Simulation summary

PBEsol gives hafnium zirconate (P-4m2) (at 5 GPa) a calculated E_g (direct) of 4.338 eV.

PBE0@PBE predicts that SnSi3C4 (P-43m) (+1% biaxial strain in the (111) plane) has a calculated E_g (direct) of 3.075 eV.